1. ordered Sc0.5In0.5N in P3m1, -3% biaxial strain in the (0001) plane: HSEsol calculated E_gap 2.44 eV